DFT results

Task: estimate the r2SCAN+rVV10 + harmonic transition-state theory on rescaled r2SCAN geometries and vibrations result for migration of the nitrogen interstitial in platinum (Pt) (Fm-3m) (exposed to N2 at 1 bar, extrapolated from infinite dilution, ignoring compound formation) (remark: the same calculation in r2SCAN missed its lab check on diffusivities; run without spin, though r2SCAN would give the crystal moments).
Answer: log10 of the permeability in atoms/(m s) (100 °C) -32.4, log10 of the permeability in atoms/(m s) (400 °C) -9.9 and log10 of the permeability in atoms/(m s) (800 °C) 0.7

Q: What does PBEsol + harmonic transition-state theory on rescaled r2SCAN geometries and vibrations give for migration of the boron interstitial in cobalt aluminide (CoAl) (Pm-3m) (B2H6/H2 atmosphere at 1 bar per gas, treated as a dilute solid solution with no compound precipitation) (remark: not checked against measurements; run without spin, though r2SCAN would give the crystal moments)?
A: The log10 of the permeability in atoms/(m s) (100 °C) is -22.2, the log10 of the permeability in atoms/(m s) (400 °C) is 0.0 and the log10 of the permeability in atoms/(m s) (800 °C) is 10.4.

Task: estimate the RPBE + harmonic transition-state theory on rescaled r2SCAN geometries and vibrations result for migration of the boron interstitial in trinickel aluminide (Ni3Al) (Pm-3m) (B2H6/H2 atmosphere at 1 bar per gas, treated as a dilute solid solution with no compound precipitation) (remark: not checked against measurements; run without spin, though r2SCAN would give the crystal moments; beyond the dilute limit, so only a formal value).
Answer: log10 of the permeability in atoms/(m s) (100 °C) 9.0, log10 of the permeability in atoms/(m s) (400 °C) 17.5 and log10 of the permeability in atoms/(m s) (800 °C) 21.5

Q: What does r2SCAN+rVV10 + harmonic transition-state theory on rescaled r2SCAN geometries and vibrations give for migration of the hydrogen interstitial in ruthenium (Ru) (P63/mmc) (fastest diffusion direction [001], 1 bar H2, dilute limit assumed, tunneling and compound formation neglected) (remark: the same calculation in r2SCAN missed its lab check on activation energies)?
A: The log10 of the permeability in atoms/(m s) (100 °C) is 7.7, the log10 of the permeability in atoms/(m s) (400 °C) is 12.8 and the log10 of the permeability in atoms/(m s) (800 °C) is 15.2.